Calculated properties

Formula & Case & Theory & Remark & Barrier for the forward reaction [eV] \\
\hline
near-interfacial V_O in an amorphous Al2O3/InGa3Zn2O8 bilayer, both layers amorphous & 2.6 Å into the amorphous InGa3Zn2O8 from interface 1, total charge +1, reaction: H in the O vacancy → the vacancy + H on a nearby anion & HISS & one path at one site in one model; not checked against measurements & 1.16 \\